Simulation summary

transition-state theory on r2SCAN+rVV10 run on a-SiO2 (4.1 OH/nm²), reaction [C4H10O2Si]H* + Ru(EtCp)2 → [C4H10O2Si]Ru(EtCp)* + EtCpH (Ru(EtCp)2 = bis(ethylcyclopentadienyl)ruthenium) at a full inhibitor layer of butyltrihydroxysilane (bound by Si(nBu)(OH)3 + H* → SiC4H11O2* + H2O; 2.8 per nm²), 1.45 nm² supercell, gas pressure 10 Pa (remark: not checked against measurements; one patch of a glass that a learned potential made; the slab has a lower form; with estimated vibrations) finished: log10 of the net rate per site in s⁻¹, ignoring competing reactions (150 °C) = -17.6, log10 of the net rate per site in s⁻¹, ignoring competing reactions (250 °C) = -14.7, log10 of the net rate per site in s⁻¹, ignoring competing reactions (350 °C) = -12.9
transition-state theory on ωB97M-V//r2SCAN+rVV10 run on a-HfO2 (6.7 OH/nm²), reaction O-H* + Hf(NMe2)4 → O-Hf(NMe2)3* + HNMe2 (Hf(NMe2)4 = tetrakis(dimethylamido)hafnium) at a full inhibitor layer of FC6H4NH2 (bound by FC6H4NH2 + OH* → C6H5NF* + H2O; 3.3 per nm²), 1.19 nm² supercell, gas pressure 10 Pa (remark: not checked against measurements; a surface atom is drawn up, over an unknown barrier; from a constrained structure, not a true saddle; one patch of a glass that a learned potential made; the inhibitors move aside, over an unknown barrier; with estimated vibrations) finished: log10 of the net rate per site in s⁻¹, ignoring competing reactions (150 °C) = -6.0, log10 of the net rate per site in s⁻¹, ignoring competing reactions (250 °C) = -5.9, log10 of the net rate per site in s⁻¹, ignoring competing reactions (350 °C) = -5.8